First-principles data

hexagonal Bi2Ge3O9 (P63/m) | r2SCAN meta-GGA | calculated Kane energy of the transition across the least direct gap 0.00 eV
cubic Cs2NaMoBr6 (Fm-3m) | r2SCAN+U+rVV10 | calculated Kane energy of the transition across the least direct gap 0.00 eV | calculated height of the onset of absorption above the band gap 0.63 eV
monoclinic LiMnTiO4 (C2/c) | r2SCAN+U | calculated Kane energy of the transition across the least direct gap 0.00 eV | calculated height of the onset of absorption above the band gap 0.23 eV | birefringence at 589 nm 0.816 | refractive index at 589 nm 2.30
Pb4La2O7 (P-1) | r2SCAN meta-GGA | calculated Kane energy of the transition across the least direct gap 0.01 eV